First-principles data

the study of doping limits (r2SCAN+rVV10, against HSE06's band edges) predicts that Ba2HfTe4 in Pbam has a lowest Fermi level attainable by p-type doping, referenced to the VBM of -0.16 eV and an n-type doping limit (E_CBM − EF) of 0.02 eV. the study of doping limits (r2SCAN+rVV10, against HSE06's band edges) predicts that ZnGaAlTeSe3 in P1 has a lowest Fermi level attainable by p-type doping, referenced to the VBM of 0.65 eV, an n-type doping limit (E_CBM − EF) of 1.01 eV and a lower of the two doping limits, each measured into the gap from its band edge of 0.65 eV. the study of doping limits (r2SCAN+rVV10, against HSE06's band edges) gives Y2S3 (yttrium(III) sulfide) in Pnma a lowest Fermi level attainable by p-type doping, referenced to the VBM of 0.03 eV and an n-type doping limit (E_CBM − EF) of -1.22 eV. the study of doping limits (r2SCAN, against HSE06's band edges) gives KGaSe2 in C2/c a lowest Fermi level attainable by p-type doping, referenced to the VBM of 0.09 eV, an n-type doping limit (E_CBM − EF) of 0.38 eV and a higher of the two doping limits, each measured into the gap from its band edge of 0.38 eV. the study of doping limits (r2SCAN+rVV10, against HSE06's band edges) predicts that defect chalcopyrite CdAl2Te4 has a lowest Fermi level attainable by p-type doping, referenced to the VBM of 0.45 eV, an n-type doping limit (E_CBM − EF) of 0.55 eV and a higher of the two doping limits, each measured into the gap from its band edge of 0.55 eV. the study of doping limits (r2SCAN, against HSE06's band edges) gives LiAgZn4Al2O8 in Pm a lowest Fermi level attainable by p-type doping, referenced to the VBM of 1.28 eV, an n-type doping limit (E_CBM − EF) of 1.07 eV and a lower of the two doping limits, each measured into the gap from its band edge of 1.07 eV. the study of doping limits (r2SCAN, against HSE06's band edges) predicts that SrPdO3 in C2/c has a lowest Fermi level attainable by p-type doping, referenced to the VBM of 0.16 eV and an n-type doping limit (E_CBM − EF) of -0.03 eV. the study of doping limits (r2SCAN, against HSE06's band edges) gives Bi4Si3O11(O2) in C2 a lowest Fermi level attainable by p-type doping, referenced to the VBM of 0.79 eV. the study of doping limits (r2SCAN+rVV10, against HSE06's band edges) predicts that pyrite-type CdS2 in Pa-3 has a lowest Fermi level attainable by p-type doping, referenced to the VBM of -0.82 eV and an n-type doping limit (E_CBM − EF) of 1.19 eV. the study of doping limits (r2SCAN, against HSE06's band edges) predicts that pyrite-type stannic oxide has a lowest Fermi level attainable by p-type doping, referenced to the VBM of 1.30 eV and an n-type doping limit (E_CBM − EF) of -2.32 eV. the study of doping limits (r2SCAN+rVV10, against HSE06's band edges) gives Sb2O3 (antimony(III) oxide) in Pnma a lowest Fermi level attainable by p-type doping, referenced to the VBM of 1.33 eV and an n-type doping limit (E_CBM − EF) of 0.95 eV. the study of doping limits (r2SCAN, against HSE06's band edges) gives Ge5Si in Cmc2_1 a lowest Fermi level attainable by p-type doping, referenced to the VBM of -1.69 eV and an n-type doping limit (E_CBM − EF) of -0.65 eV. the study of doping limits (r2SCAN, against HSE06's band edges) predicts that CsCuP2S6 in I4/mcm has a lowest Fermi level attainable by p-type doping, referenced to the VBM of 0.22 eV and an n-type doping limit (E_CBM − EF) of 1.45 eV. the study of doping limits (r2SCAN, against HSE06's band edges) predicts that Mg4Zn7O11 in Cc has a lowest Fermi level attainable by p-type doping, referenced to the VBM of 0.15 eV. the study of doping limits (r2SCAN, against HSE06's band edges) gives Ba4GaON3 in Pbca a lowest Fermi level attainable by p-type doping, referenced to the VBM of 1.34 eV. the study of doping limits (r2SCAN, against HSE06's band edges) gives KZnGaP2 in I-4m2 a lowest Fermi level attainable by p-type doping, referenced to the VBM of 0.04 eV and an n-type doping limit (E_CBM − EF) of 0.07 eV.